DFT results

| crystal | space group | method | formation enthalpy [eV atom⁻¹] | experimental value |
|---|---|---|---|---|
| Ca(AsF6)2 | P-4m2 | HSE06+D3 | -2.57 | - |
| La4InTe3 | I4/mmm | r2SCAN+rVV10 | -1.56 | - |
| 2H-carborundum | - | HSEsol | -0.31 | SiC (phase not stated): formation enthalpy -65.3 kJ/mol (298 K, marked uncertain) |
| BiSc4Te3 | P-6m2 | r2SCAN+rVV10 | -1.25 | - |
| scheelite-type strontium chromate(VI) | - | r2SCAN+U | -2.47 | SrCrO4 (monoclinic, P21/c): formation enthalpy -1435 kJ/mol |
| trigonal V6C5 | - | GGA-PBEsol | -0.65 | - |
| Cu15Hg8ReSi8Te24S8 | P1 | r2SCAN+rVV10 | -0.14 | - |
| hafnium sulfide Hf3S2 | I4/mmm | r2SCAN+D4 | -1.29 | - |
| strontium tin nitride Sr9Sn3N2 | P-3m1 | r2SCAN meta-GGA | -0.79 | - |
| dysprosium magnesium silicide Dy2MgSi2 | P4/mbm | r2SCAN meta-GGA | -0.79 | - |
| ZrSi15S32 | I-4 | B3LYP | -0.74 | - |
| L21 Au2ZrIn | - | GGA-PBEsol | -0.51 | - |
| CuIn2AsTe2 | I-4m2 | r2SCAN meta-GGA | -0.37 | - |
| AlPO4 | P21 | DFT-LDA | -2.94 | AlPO4 (hexagonal, P3121): formation enthalpy -1734 kJ/mol, or -2.995 eV/atom (298.15 K) |
| hafnium zirconium oxide Hf3ZrO8 | I-42m | r2SCAN meta-GGA | -3.74 | - |
| bismuth cobalt tantalum oxide Bi12CoTa3O28 | P1 | r2SCAN meta-GGA | -1.70 | - |